DFT results

compound  space group  theory  total magnetic moment per atom [μ_B/atom]
Co₂ZrGe  Fm3̄m, #225  r2SCAN  0.50
Co₄Mn₄Al₃SiP₄N₁₆  P4̄, #81  r2SCAN  0.28